First-principles data

crystal  space group  case  theory  remark  result
tetragonal EuGa4  I4/mmm, no. 139  (100) facet, 6.5 Å thick film  HSE06 hybrid DFT  doubtful: it includes the strain energy of another functional's geometry  surface energy 0.7 J m⁻²
tetragonal WRu3CoSi5  P4mm, no. 99  (110) facet, 4.1 Å thick film  SG4  -  work function φ 4.8 eV
hexagonal BaPd2Ga  P63/mmc, no. 194  (10-10) facet, 3.8 Å thick film  r2SCAN meta-GGA  -  work function φ 2.6 eV
orthorhombic AgAu3Cu2Ga4  Amm2, no. 38  -  HSE06 hybrid DFT  -  calculated energy band gap 0.0 eV
hexagonal Mg5Ni  P-62m, no. 189  Ca_Mg (next to 10 Mg and 2 Ni), 1 out of 30  r2SCAN meta-GGA  -  a 5.333 Å; cell parameter along the c axis 4.771 Å; ⟨dNN⟩ (dopant site, 12-fold coordination) 3.130 Å; per-atom volume change ΔV/V0 2.592 %
tetragonal Sm2Ti2O5S2  I4/mmm, no. 139  (101) facet, 11.2 Å thick film  DFT (PBEsol)  -  surface energy 0.9 J m⁻²
MoNi2Zn  P4/mmm  (110) surface, 5.6 Å film  r2SCAN+rVV10  -  work function φ 4.6 eV
monoclinic Tl2RuCl2Br4  C2/m, no. 12  -  HSE06 hybrid DFT  -  max. atomic spin moment ms 1.519 μB
tetragonal NaGaTe2  I-42d, no. 122  Si_Ga, 1 out of 8  PET-OMat-S (machine-learned potential)  -  substitution energy E_sub 1.2 eV
orthorhombic Hf2GeSiO8  Cmmm, no. 65  H_i⁰, 24-site supercell  r2SCAN meta-GGA  -  maximum host-atom displacement 0.293 Å
orthorhombic Y2Sc3InN6  Pmm2, no. 25  Vac_Sc⁰ (site 3 of 3), vs. pure elements, 24 atoms/cell  r2SCAN meta-GGA  -  E_form 9.1 eV
monoclinic Ga6Al2N5P3  Pm, no. 6  -  B3LYP  -  calculated width of the largest electronic gap close to EF 1.350 eV; calculated occupied-unoccupied gap 1.350 eV
tetragonal AgIn4  I4/mmm, no. 139  C_i⁰, 25-site supercell  HSE06 hybrid DFT  doubtful  mean density of states in a window of roughly ±0.4 eV centred on EF 0.311 states/eV per atom
tetragonal LiMnSb  P4/nmm, no. 129  -  DFT (PBEsol)  -  max. atomic spin moment ms 3.780 μB
orthorhombic TaV2Si6  C222, no. 21  Hf_Ta, 1 out of 4  DFT (PBEsol)  -  mean density of states in a window of roughly ±0.4 eV centred on EF 0.397 states/eV per atom
tetragonal Cd5OS4  I-4m2, no. 119  -  SevenNet-0 (machine-learned potential)  -  second-order elastic constant C44 21.26 GPa; νH 0.380; longitudinal wave velocity of the polycrystalline aggregate 4.015 km s⁻¹; aggregate shear-wave velocity VS 1.766 km s⁻¹; ΘD (elastic) 205.2 K